the reaction SiH3Cl* → SiH2Cl* + H* on Si-terminated CoSi2(111) precovered with 2.7 Me-amd per nm² (1.49 nm² cell, Me-amd: N,N'-dimethylacetamidinate) was studied in harmonic transition-state theory on r2SCAN+rVV10//rev-vdW-DF2 (remark: the same calculation in rev-vdW-DF2 missed its lab check on clean surfaces' barriers; the layer has a lower arrangement that the search missed; any barrier to entering the layer is left out; DFT didn't follow the whole path), where its log₁₀ of the reaction probability per gas-surface collision at 300 °C, without blocking by the layer equals -1.9.
Within r2SCAN+rVV10, Rh(111) with 0.25 ML of adsorbed O (remark: the slab's magnetism may be an artefact; the added element's arrangement is assumed) is found to have an electron work function of 5.75 eV.
Ar on Al's site near Al on Cu's site in CuAl2 (I4/mcm) was studied in r²SCAN, where its ΔV_rel, 192-site supercell equals 25.7 Å3 and its distance from the point-defect atom to the closest aluminum atom equals 2.81 Å.
Within r2SCAN+rVV10, antipolar orthorhombic (Pbca) Hf0.5Zr0.5O2 with Y on 6.25% of the cation sites and Ta on 6.25% of the cation sites (clamped to the polar phase's (001) plane at +2% biaxial strain, in its own lowest orientation, one quasi-random Hf14Zr14Y2Ta2O64 cell) is found to have an average AIM (Bader) charge of Y of 2.25 e, an average AIM (Bader) charge of Hf of 2.73 e, an average AIM (Bader) charge of Zr of 2.69 e, an average AIM (Bader) charge of Ta of 3.04 e and an average AIM (Bader) charge of O of -1.35 e.
Within HSE06 ΔSCF on r2SCAN+rVV10 geometries, a C atom (in C5H10O2; bonded to 3 H and C; one of 3 alike) of reacted tBuCOOH (turned into C6H13O2 (with CH3 from the slab, on Si)) on α-cristobalite SiO2(101) surface with 2.4 OSi(CH3)3 and 2.4 OH groups per nm² (coverage = 0.61/nm2) (remark: not checked against measurements; one of several forms of this termination; other products may be lower) is found to have a core-level C 1s binding-energy shift (relative to C bonded to 3 H and C in gaseous tBuCOOH, a mean over 3 such atoms) of -0.77 eV.
Within HISS, an O vacancy occupied by a single H atom in amorphous In-Sn-Zn-O (In:Sn:Zn = 4:1:1) (n-type limit (E_F at the CBM), references ½O2 and ½H2) (remark: a learned potential made the glass; not checked against measurements; some of its traps are shallow in r2SCAN, and may ionise in a larger cell; at some sites another trap is over 1 eV lower) is found to have a standard deviation of the formation energy over sites, charge state -1 of 0.72 eV.
BP(100) surface (F-43m, #216) (18.1 Å slab, cut between atomic planes 1.13 Å apart, with P outermost on one side and B on the other, reconstructed in a cell of 3.21 × 6.41 Å, on the side cut with B outermost, for the P atom 0.71 Å below the outermost atom) was studied in r²SCAN (remark: may depend on the slab's thickness), where its net Bader charge equals -0.99 e and its shortest P-B interatomic distance equals 1.898 Å.
Within LAK on r2SCAN geometries, an In atom (with a share of the trapped electrons; neighbours O at 2.17, 2.21, 2.34, 2.51 and 2.58 Å; nearest metal In at 3.06 Å; 2.91 Å from the defect) at interstitial H (charge -1; as a hydroxyl; nearest metals In at 2.3 Å, Zn at 2.4 Å, In at 2.5 Å, In at 2.7 Å and In at 2.9 Å) in amorphous indium gallium zinc oxide with an atomic ratio of In:Ga:Zn = 10:1:1 (remark: such values missed their lab check, which had only other elements; a learned potential made the glass; it may ionize in a larger cell; metals trap two of the electrons, and in HSE06 such forms are almost never as stable as charge +1; includes a lasting rearrangement of the glass; the sign means little, as η is near 1) is found to have an indium-115 quadrupolar coupling C_Q of -313 MHz and an asymmetry parameter of the nuclear quadrupole interaction of 0.90.
HfO2:(Sc,P) in the polar Pca2₁ phase, on 6.25% and 6.25% of cation sites respectively (zero stress, single Hf28Sc2P2O64 SQS, single domain, axis 1 ∥ long axis, axis 3 ∥ P (fluorite reference)) was studied in HSE06 (remark: not checked against measurements; uncertain, as one strain is very soft), where its 33 component of the piezoelectric strain tensor d equals -2.5 pm/V, its 31 component of the piezoelectric strain tensor d equals -8.8 pm/V, its 32 component of the piezoelectric strain tensor d equals -2.1 pm/V, its 15 component of the piezoelectric strain tensor d equals -29.0 pm/V and its 24 component of the piezoelectric strain tensor d equals 5.8 pm/V.
A surface O atom (bonded to H and 2 Hf; donating an H bond to O; 0.3 Å below the adsorbate-free surface's top heavy atom) beside reacted HBr (split into Br (on Hf) and H (on O)) on hydroxylated monoclinic HfO2 (001) facet with 7.6 μ-OH groups per nm² (coverage = 0.95/nm2) was studied in HSE06 ΔSCF on r2SCAN+rVV10 geometries (remark: its lab check passed, but had no case like this; other products may be lower), where its BE(O 1s) relative to E_vac of the surface prior to adsorption (single-line experimental calibration) equals 536.25 eV and its ΔBE(O 1s) vs. the substrate peak equals 0.94 eV.
The Y–Ga complex (Y_{Zr}–Ga_{Zr}) in monoclinic ZrO2 (q = -2) was studied in r²SCAN (remark: such values missed their lab check), where its initial-state O 1s core-level shift ΔE_B with respect to the perfect crystal for the atom at 4.2 Å from the defect centre equals -0.55 eV.
A C atom (bonded to H and 2 C) of intact adsorbed acetylacetone (enol) on α-Al2O3(1-102) after hydroxylation, with 4.1 OH/nm² in terminal and 4.1 OH/nm² in bridging positions (coverage = 0.82/nm2) was studied in r2SCAN ΔSCF on r2SCAN+rVV10 geometries (remark: at best metastable, as a reacted form is lower), where its BE(C 1s) relative to E_vac of the surface prior to adsorption (single-line experimental calibration) equals 289.84 eV.